First-principles data

crystal & symmetry & method & heat of formation [eV/atom] \\
\hline
CaAu11Al & C2/m & r2SCAN & -0.3 \\
Ge1 O6 Pd1 Rh1 & #102 & r2SCAN & -1.0 \\
Br4 Cl4 Cr1 Li5 & #65 & r²SCAN+U & -1.7 \\
As3 Ga1 Rh4 Sr2 & #115 & r2SCAN & -0.8 \\